Computed values

* amorphous La2Hf2O7, reaction Hf-O + NH3 → Hf-NH2 + H-O of one molecule with one Hf-O bond, at one 1.99 Å bond picked for a low product, with the attacked Hf bonded to 5 O, and the leaving O to 2 Hf and 2 La at angles of 95°, 124° and 127° to the bond, at the transition state: r2SCAN+rVV10 (remark: a learned potential made the glass; other bonds change too; the attacked bond doesn't fully break; a higher saddle may lie on the way) Bader effective charge of the Hf being attacked 2.54 e, AIM charge on the departing oxygen atom -1.35 e, q_Bader(N of the molecule) -1.48 e, Bader charge on the transferred H atom 0.54 e